Computed values

1. SrMoO4(001) (I4_1/a) grown on Ge(100) (Fd-3m): r2SCAN+rVV10 with HSE06 band edges valence offset (film less substrate) -4.96 eV, conduction offset (film less substrate) -0.451 eV
2. GaN(111)A (F-43m) grown on ZnO(0001)B (P6_3mc): r2SCAN+rVV10 with HSE06 band edges valence offset (film less substrate) 0.364 eV, conduction offset (film less substrate) 0.846 eV; vs experimental value: the interface of GaN with ZnO: valence band offset 0.8 eV (GaN's edge is the higher, film, ZnO grown by plasma-enhanced MBE, XPS/UPS); the interface of ZnO with GaN: conduction band offset 0.6 eV (in size, (0001) face, sputtered polycrystalline ZnO on GaN(0001), type II, higher oxygen, photoemission)